Simulation summary

As measured, MoTe2 (P63/mmc) has a density of 7780 kg/m³ and a cohesive energy of 4.05 eV per atom (heats of formation). Within r²SCAN+rVV10, 2H-MoTe₂ (#194) is found to have a density of 7.57 g/cm³, an energy above competing phases of -79 meV/atom and a cohesive energy of 3.98 eV/atom.

Experiment gives K2GeTe4 (monoclinic) a density of 4.19 g/cm³ (X-ray density from lattice parameters). Within r²SCAN, K2GeTe4 (P21/c) is found to have a density of 4.08 g/cm³, an energy above competing phases of -6 meV/atom and a cohesive energy of 2.76 eV/atom.

Within r²SCAN, Ti2NbSn (Fm-3m) is found to have a density of 7.15 g/cm³, an energy above competing phases of 66 meV/atom, a cohesive energy of 5.03 eV/atom and a states at Fermi level of 0.84 per eV per atom.

antiperovskite Sc3AlC (Pm-3m) was studied in r²SCAN, where its density equals 3.16 g/cm³, its energy above competing phases equals -145 meV/atom, its cohesive energy equals 5.35 eV/atom and its states at Fermi level equals 0.09 per eV per atom.

Within GGA-PBEsol, CoNiSi4 (R-3m) is found to have a density of 5.03 g/cm³, an energy above competing phases of -21 meV/atom and a states at Fermi level of 0.18 per eV per atom.

Within r²SCAN, Mn₅GeB₂ (#140) is found to have a density of 7.15 g/cm³, an energy above competing phases of 53 meV/atom, a cohesive energy of 4.31 eV/atom and a states at Fermi level of 0.57 per eV per atom.

In experiments on CoTe2 (marcasite, Pnnm), the density is 8 g/cm³ (from X-ray cell) and the cohesive energy is 3.1 eV per atom (atomization enthalpy at 298 K, emf cell). CoTe2 (P-3m1) was studied in r²SCAN+rVV10, where its density equals 7.74 g/cm³, its energy above competing phases equals 21 meV/atom, its cohesive energy equals 3.50 eV/atom and its states at Fermi level equals 0.45 per eV per atom.

Ir₂ScB₂ (#70) was studied in r²SCAN, where its density equals 10.86 g/cm³, its energy above competing phases equals 96 meV/atom, its cohesive energy equals 6.85 eV/atom and its states at Fermi level equals 0.51 per eV per atom.